Task: estimate the TASK result for an O vacancy with added 2 H near the interface of amorphous Al2O3 on amorphous InGa3Zn2O8 (1.1 Å into the amorphous InGa3Zn2O8 from interface 1) (remark: one site in one model; shallow levels aren't counted; the passivant doesn't stay bonded at the defect; includes a wider rearrangement of the stack).
Answer: stable charge state at the VBM of amorphous InGa<sub>3</sub>Zn<sub>2</sub>O<sub>8</sub> 4 e and q(E<sub>F</sub> = E<sub>CBM</sub>), a-InGa<sub>3</sub>Zn<sub>2</sub>O<sub>8</sub> 0.00 e

Q: What does HISS give for oxygen-vacancy–nitrogen complex near the interface of an amorphous HfO<sub>2</sub> film on amorphous InGa<sub>3</sub>Zn<sub>2</sub>O<sub>8</sub> (within non-crystalline HfO<sub>2</sub>, 2.0 Å from interface no. 1) (remark: one site in one model; shallow levels aren't counted; includes a wider rearrangement of the stack)?
A: The stable charge state at the VBM of amorphous InGa<sub>3</sub>Zn<sub>2</sub>O<sub>8</sub> is 4 e and the q(E<sub>F</sub> = E<sub>CBM</sub>), a-InGa<sub>3</sub>Zn<sub>2</sub>O<sub>8</sub> is -1 e.